| formula | method | remark | result |
|---|---|---|---|
| R-3m CuCrO2(1-102) on I-4 ZnIn2Te4(100) | r2SCAN+rVV10 | - | W_sep 0.295 J m-2; minimum atom–atom distance between film and substrate 2.83 Å; interface dipole barrier 0.0935 eV |
| Ag3Sn(100) [Pmmn] on a Cu2SiSe3(010) [Cc] substrate | r2SCAN+rVV10 | this method failed a lab check: work of separation | W_sep 0.937 J m-2 |
| Pnma Bi2S3(100) on Cmc21 Bi2GeO5(110) | r2SCAN+rVV10 | - | W_sep 0.452 J m-2; minimum atom–atom distance between film and substrate 2.28 Å; interface dipole barrier 1.16 eV |
| BeTe(111)A [F-43m] on a BaO2H2(001) [P2_1/c] substrate, fit 2 | r2SCAN+rVV10 | - | W_sep 1.24 J m-2; minimum atom–atom distance between film and substrate 1.58 Å; interface dipole barrier 2.53 eV |
| SrS(100) [Fm-3m] on a NaBr(100) [Fm-3m] substrate | r2SCAN+rVV10 | - | W_sep 0.702 J m-2; minimum atom–atom distance between film and substrate 2.89 Å; interface dipole barrier -0.356 eV |
| MoS2(0001) [P6_3/mmc] on a Sr3P2O8(0001) [R-3m] substrate | r2SCAN+rVV10 | - | W_sep 0.370 J m-2; minimum atom–atom distance between film and substrate 3.32 Å; interface dipole barrier 0.437 eV |
| Ag(111) [Fm-3m] on a Pt2Si3(0001) [P6_3/mmc] substrate | r2SCAN+rVV10 | - | W_sep 2.12 J m-2; minimum atom–atom distance between film and substrate 2.61 Å; contact potential 0.00790 eV |
| InN(11-20) [P6_3mc] on a RbMnF3(100) [Pm-3m] substrate | r2SCAN+rVV10 | - | W_sep 1.63 J m-2; minimum atom–atom distance between film and substrate 2.05 Å; interface dipole barrier 0.740 eV |
| YNiSb(110) [F-43m] on a ZnSnO3(11-20) [R3c] substrate, fit 2 | r2SCAN+rVV10 | - | W_sep 2.06 J m-2; minimum atom–atom distance between film and substrate 1.93 Å; interface dipole barrier -1.91 eV |
| Mo5Si3(110) [I4/mcm] on a ZrH2(112) [I4/mmm] substrate | r2SCAN+rVV10 | - | W_sep 2.71 J m-2; minimum atom–atom distance between film and substrate 1.98 Å; contact potential 1.44 eV |
| Fm-3m Al(111) on P63mc ZnS(0001)A | r2SCAN+rVV10 | this method failed a lab check: work of separation | W_sep 1.04 J m-2 |
| TiAl3(001) [I4/mmm] on an Au(100) [Fm-3m] substrate, fit 3 | r2SCAN+rVV10 | - | W_sep 3.60 J m-2; minimum atom–atom distance between film and substrate 2.57 Å; contact potential -0.840 eV |
| CuCl(110) [F-43m] on an AgLaOS(001) [P4/nmm] substrate | r2SCAN+rVV10 | - | W_sep 0.550 J m-2; minimum atom–atom distance between film and substrate 2.16 Å; interface dipole barrier -0.697 eV |
| P-3m1 CaCd2P2(10-11) on P-3m1 La2O2Se(01-11) | r2SCAN+rVV10 | - | W_sep 1.15 J m-2; minimum atom–atom distance between film and substrate 2.34 Å; interface dipole barrier 0.609 eV |
| LiOH(001) [P4/nmm] on a TeO3(01-12) [R-3c] substrate | r2SCAN+rVV10 | - | W_sep 0.399 J m-2; minimum atom–atom distance between film and substrate 1.94 Å; interface dipole barrier -3.00 eV |
| V3B4(001) [Immm] on a NbN(100) [Fm-3m] substrate, fit 2 | r2SCAN+rVV10 | - | W_sep 6.24 J m-2; minimum atom–atom distance between film and substrate 2.01 Å; contact potential 0.547 eV |
| PbS(110) [Fm-3m] on a CaPtO3(110) [Cmcm] substrate | r2SCAN+rVV10 | - | W_sep 1.69 J m-2; minimum atom–atom distance between film and substrate 1.66 Å; interface dipole barrier -1.55 eV |
| bilayer antimony | r2SCAN+rVV10 | - | work of separation W_sep 0.349 J m-2; interlayer shear stiffness 79.0 GPa/nm; vdW gap between facing atomic planes 2.43 Å |
| Co(111) [Fm-3m] on a Ti2AlN(0001) [P6_3/mmc] substrate | r2SCAN+rVV10 | - | W_sep 5.24 J m-2; minimum atom–atom distance between film and substrate 2.38 Å; contact potential 0.0892 eV |
| TbZn(110) [Pm-3m] on a LaCd(110) [Pm-3m] substrate, fit 2 | r2SCAN+rVV10 | - | W_sep 1.89 J m-2; minimum atom–atom distance between film and substrate 3.00 Å; contact potential 0.366 eV |
| LaSeF(10-14) [P6_3/mmc] on a BaTiO3(100) [P4mm] substrate, fit 4 | r2SCAN+rVV10 | - | W_sep 1.20 J m-2; minimum atom–atom distance between film and substrate 2.02 Å; interface dipole barrier -0.402 eV |
| P4/nmm LaOCl(001) on P-3m1 Ge2As2Te5(0001) | r2SCAN+rVV10 | - | W_sep 0.219 J m-2; minimum atom–atom distance between film and substrate 3.47 Å; interface dipole barrier 0.0392 eV |
| Pnma YScO3(001) on Fm-3m KH(110) | r2SCAN+rVV10 | - | W_sep 1.04 J m-2; minimum atom–atom distance between film and substrate 2.24 Å; interface dipole barrier 1.94 eV |
| NiAl(110) on a HfO2(100) (polar orthorhombic hafnia structure) substrate | r2SCAN+rVV10 | this method failed a lab check: a work of adhesion's change between two substrates | W_sep 1.15 J m-2; work of adhesion (capped at twice the metal surface energy) 1.15 J m-2; wetting angle 115 ° |